Calculated properties

Formula	Symmetry	Method	Volume [Å^3/atom]
LaMgB3O7	Cmme, orthorhombic	DFT-r2SCAN	9.1